Au2CdSnSe4 [I-42m]
functional: DFT-PBEsol
remark: without LO-TO splitting
highest Γ-point phonon frequency: 206 cm-1

Cd2Al2Se5 [P-3m1]
functional: PBEsol+D3(BJ)
elastic constant C13: 28.99 GPa
elastic constant C33: 72.67 GPa
elastic constant C44: 15.47 GPa
isotropic Poisson ratio (VRH): 0.326

AgAlSe2 [P4_2/m]
functional: MACE-MPA-0 (machine-learned potential)
lowest optical phonon frequency at Γ (imaginary shown as negative): 39.91 cm-1

Na2ClBr [P-4m2]
functional: AFQMC
cohesive energy: 3.094 eV atom⁻¹

Ga2AlNP2 [Imm2], at 8 GPa
functional: hybrid DFT (HSE06)
theoretical minimum direct band gap: 1.297 eV

LaCu3 [R-3m]
functional: GAM
theoretical bandgap energy: 0.00 eV

Ca6InGaO2 [Fm-3m], at 2 GPa
functional: DFT (r2SCAN)
electronic DOS in a window of about ±0.2 eV centered on the Fermi energy: 0.671 states/eV per atom

Y3PSe2 [P-3m1]
functional: PET-OMat-S (machine-learned potential)
lowest optical phonon frequency at Γ (imaginary shown as negative): 93.76 cm-1